Simulation summary

formula  symmetry  case  theory  remark  result
tantalum arsenide  I41md  free-standing (001) slab, 4.1 nm thick,, 28 atomic planes, top and bottom surfaces differ, upper one terminated by Ta  r2SCAN  not checked against measurements; the relaxation wasn't fully converged; magnetic here, unlike the bulk, perhaps spuriously  E − E_bulk per atom at 0 K 0.117 eV atom⁻¹; energy relative to bulk, normalised to the nominal surface area (T = 0 K) 2.21 J/m²
Os2Al3  I4/mmm  free-standing 2.2 nm thick (110) film, 10 atomic layers  PBEsol on rescaled r2SCAN geometries  not checked against measurements  E − E_bulk per atom at 0 K 0.185 eV atom⁻¹; energy relative to bulk, normalised to the nominal surface area (T = 0 K) 2.38 J/m²
titanium aluminide  P4/mmm  free-standing [100] nanowire (d = 0.56 nm), hkl referred to the four-atom cell, 6 atoms/period (Al3Ti3)  PBEsol on rescaled r2SCAN geometries  not checked against measurements  E − E_bulk per atom at 0 K 1.698 eV atom⁻¹; energy relative to bulk, normalised to the nominal surface area (T = 0 K) 2.38 J/m²
TaSi2  P6222  free-standing 0.87 nm thick (0001) film, 4 atomic layers  PBEsol on rescaled r2SCAN geometries  not checked against measurements  E − E_bulk per atom at 0 K 0.533 eV atom⁻¹; energy relative to bulk, normalised to the nominal surface area (T = 0 K) 2.60 J/m²
IrAl3  P63/mmc  free-standing (10-10) slab, 0.46 nm thick,, 4-atomic-layer slab with two Al-terminated surfaces  RPBE on rescaled r2SCAN geometries  not checked against measurements; partly reconstructed from the ideal cut  excess energy with respect to bulk at 0 K with metallic aluminum as the reference for surplus atoms 0.520 eV atom⁻¹; E_excess/A_nominal at 0 K (surplus atoms vs. metallic Al) 1.23 J/m²
Pt2Si  I4/mmm  free-standing 1.22 nm thick (112) film, 6 atomic layers  RPBE on rescaled r2SCAN geometries  not checked against measurements  E − E_bulk per atom at 0 K 0.187 eV atom⁻¹; energy relative to bulk, normalised to the nominal surface area (T = 0 K) 1.15 J/m²